DFT results

Task: estimate the DFT-PBE result for the (010) surface of BaCoMnGe2 (Fdd2) (10.6 Å film) (remark: doubtful).
Answer: average distance from each atom to its closest neighbor 2.550 Å, z_max − z_min of the slab's atomic positions 9.176 Å and closest atom–atom distance 2.272 Å

Task: estimate the DFT-PBEsol result for the (010) surface of FeB-type TiSi (Pnma) (7.2 Å film).
Answer: average distance from each atom to its closest neighbor 2.437 Å, z_max − z_min of the slab's atomic positions 5.635 Å and closest atom–atom distance 2.350 Å

Q: What does DFT-PBE give for a (10-10)-oriented K2Pb2Si2O7 surface (#147) (film 9.9 angstroms in thickness)?
A: The average distance from each atom to its closest neighbor is 1.904 Å, the z_max − z_min of the slab's atomic positions is 8.701 Å and the closest atom–atom distance is 1.644 Å.

Q: What does DFT-PBE give for a (100)-oriented Mg5CdO6 surface (#12) (film 13.9 angstroms in thickness)?
A: The average distance from each atom to its closest neighbor is 2.095 Å, the z_max − z_min of the slab's atomic positions is 12.71 Å and the closest atom–atom distance is 2.037 Å.

Q: What does DFT-PBEsol give for a (111)-cut slab of CaCd3 (~13 Å thick, outermost Ca replaced by Y)?
A: The average distance from each atom to its closest neighbor is 3.125 Å, the vertical distance between the top and bottom atoms is 10.41 Å and the minimum distance d_min from a substitution site to any atom in the rest of the slab is 3.185 Å.

Task: estimate the DFT-PBE result for a (110)-oriented Si-II surface (film 6.8 angstroms in thickness).
Answer: average distance from each atom to its closest neighbor 2.443 Å, z_max − z_min of the slab's atomic positions 5.077 Å and closest atom–atom distance 2.443 Å

Q: What does DFT (LDA) give for a (001)-oriented Sr2CuO4 surface (#139) (film 12.1 angstroms in thickness)?
A: The average distance from each atom to its closest neighbor is 2.056 Å, the z_max − z_min of the slab's atomic positions is 9.795 Å and the closest atom–atom distance is 1.886 Å.

Q: What does DFT-PBE give for the (100) surface of Ga2AlSb3 (Imm2) (4.4 Å film)?
A: The average distance from each atom to its closest neighbor is 2.645 Å, the z_max − z_min of the slab's atomic positions is 2.830 Å and the closest atom–atom distance is 2.643 Å.

Task: estimate the DFT-PBE result for a (10-11)-oriented rhombohedral Bi surface (#166) (film 18.9 angstroms in thickness).
Answer: average distance from each atom to its closest neighbor 3.126 Å, z_max − z_min of the slab's atomic positions 17.20 Å and closest atom–atom distance 3.125 Å

Q: What does DFT-PBEsol give for the (001) surface of CdSe (Fm-3m) (11.3 Å film)?
A: The average distance from each atom to its closest neighbor is 2.741 Å, the z_max − z_min of the slab's atomic positions is 8.650 Å and the closest atom–atom distance is 2.714 Å.

Task: estimate the DFT (LDA) result for the (100) surface of TiIrO4 (Cmmm) (6.4 Å film).
Answer: average distance from each atom to its closest neighbor 1.878 Å, z_max − z_min of the slab's atomic positions 5.631 Å and closest atom–atom distance 1.825 Å

Q: What does DFT-PBEsol give for the (11-20) surface of CoNiCu (P3m1) (4.9 Å film)?
A: The average distance from each atom to its closest neighbor is 2.365 Å, the z_max − z_min of the slab's atomic positions is 3.662 Å and the closest atom–atom distance is 2.334 Å.

Task: estimate the DFT-PBEsol result for the (11-20) surface of GeSnSSe (R3m) (8.0 Å film).
Answer: average distance from each atom to its closest neighbor 2.525 Å, z_max − z_min of the slab's atomic positions 6.133 Å and closest atom–atom distance 2.436 Å

Q: What does DFT-r2SCAN give for a (10-10)-oriented C14 ZrAl2 surface (#194) (film 4.6 angstroms in thickness)?
A: The average distance from each atom to its closest neighbor is 2.723 Å, the z_max − z_min of the slab's atomic positions is 3.321 Å and the closest atom–atom distance is 2.507 Å.

Q: What does PBE+D3(BJ) give for a 2D form of orthorhombic WTe2 (2-layer-thick film)?
A: The average distance from each atom to its closest neighbor is 2.747 Å, the vertical distance between the top and bottom atoms is 11.05 Å and the mean interlayer distance is 6.871 Å.

Q: What does DFT-PBEsol give for the (001) surface of Ag (Fm-3m) (8.1 Å film)?
A: The average distance from each atom to its closest neighbor is 2.841 Å, the z_max − z_min of the slab's atomic positions is 6.015 Å and the closest atom–atom distance is 2.841 Å.